Compound; Symmetry; Functional; Remark; Energy relative to the P-3m1 order with 50% unlike pairs [meV/atom]
InScN2; P-6m2; HSE06; -; 23.85
InSnCu2; P-6m2; r2SCAN; doubtful; -7.000